Mo2 Ti3 [R-3m, no. 166], (0001) slab, 13.7 Å film
functional: N12
DOS within ~0.2 eV of EF: 1.350 states/eV per atom